{"compound": "CeCu2Ge2", "space_group": "I4/mmm", "method": "DFT-LDA", "net moment [μB/atom]": 0.12}
{"compound": "FeCoCu", "space_group": "P3m1", "method": "DFT (PBEsol)", "net moment [μB/atom]": 1.18}
{"compound": "Ni3Au", "space_group": "Imm2", "system": "+1.5% biaxial strain in the (010) plane", "observed": "unstrained Ni0.75Au0.25 (alloy, Fm-3m): saturation moment per atom = 0.32 μB (quenched solid solution, from saturation magnetisation extrapolated to 0 K)", "method": "DFT-LDA", "net moment [μB/atom]": 0.39}
{"compound": "Mn3Co2Ni", "space_group": "P4/mmm", "system": "+1.6% biaxial (001) strain at constant perpendicular cell length", "method": "DFT (PBE)", "net moment [μB/atom]": 2.16}